Compound & Symmetry & Functional & Remark & Highest optical phonon frequency at Γ [cm⁻¹] \\
\hline
ZnBaGe & P6₃/mmc & DFT (LDA) & without LO-TO splitting & 211 \\